Computed values

At the r²SCAN+rVV10 level, Ta at the coincidence interface between Ru(0001) and bilayer graphene (energetically preferred site, 0.82 nm² of interface per solute atom, supercell of 13:16 surface unit cells, rotated 13.9°, graphene strain -1% and -1%) (remark: an idealized interface, with no sites tried inside the graphene) shows a distance from the Ta solute to the nearest C atom of 2.45 Å, a distance from the Ta solute to the nearest Ru atom of 2.70 Å, a net Bader charge of the Ta solute of 1.40 e, a Hirshfeld magnetic moment on the Ta solute atom of 0.00 μB and a tantalum solute atomic volume from Voronoi analysis of 14.3 Å^3.